| Crystal | Space group | Method | Result |
|---|---|---|---|
| monoclinic RbHgAsSe₃ | P2₁/m, #11 | r2SCAN+rVV10 | mean Rb Bader volume 28.0 Å^3; mean Hg Bader volume 23.9 Å^3; mean As Bader volume 18.6 Å^3; mean Se Bader volume 32.9 Å^3 |
| hexagonal Mg₆RhBi₂ | P6̄2m, #189 | r2SCAN meta-GGA | mean Mg Bader volume 7.9 Å^3; mean Rh Bader volume 52.6 Å^3; mean Bi Bader volume 52.6 Å^3 |
| tetragonal CaYMgZn | P4mm, #99 | r2SCAN meta-GGA | mean Ca Bader volume 16.7 Å^3; mean Y Bader volume 21.1 Å^3; mean Mg Bader volume 33.8 Å^3; mean Zn Bader volume 33.6 Å^3 |
| Cu5Ge2S7 | Cc | r2SCAN meta-GGA | mean Cu Bader volume 13.4 Å^3; mean Ge Bader volume 13.4 Å^3; mean S Bader volume 22.8 Å^3 |
| monoclinic C₁₄H₁₀AgN₅O₃S₂ | P2/c, #13 | r2SCAN+rVV10 | mean Ag Bader volume 22.1 Å^3; mean C Bader volume 10.0 Å^3; mean O Bader volume 16.1 Å^3; mean N Bader volume 10.6 Å^3; mean H Bader volume 5.6 Å^3; mean S Bader volume 25.6 Å^3 |
| In3Sb | P63/mmc | r2SCAN+rVV10 | mean In Bader volume 25.1 Å^3; mean Sb Bader volume 32.4 Å^3 |
| TaRuPt2 | P4/mmm | r2SCAN meta-GGA | mean Ta Bader volume 11.9 Å^3; mean Ru Bader volume 14.7 Å^3; mean Pt Bader volume 16.9 Å^3 |
| tetragonal La₂Zn₇In | P4̄m2, #115 | r2SCAN meta-GGA | mean La Bader volume 23.4 Å^3; mean Zn Bader volume 18.7 Å^3; mean In Bader volume 23.8 Å^3 |